Computed values

WMoS4, sheet, +2.25% biaxial strain in its plane | DFT (LDA) | calculated smallest direct gap 1.629 eV